Computed values

compound & symmetry & system & theory & average nearest-neighbor distance ⟨d_NN⟩ [angstrom] \\
\hline
BiFeO₆Tl₂ & P1, No. 1 & spin spiral, turn angle 120° & DFT (PBEsol) & 2.096 \\